| formula | system | theory | remark | direction-averaged hole mass mh (harmonic mean) [m_0] |
|---|---|---|---|---|
| rhombohedral BTO | +1.5% uniaxial strain parallel to [0001] | PBEsol | doubtful | 1.219 |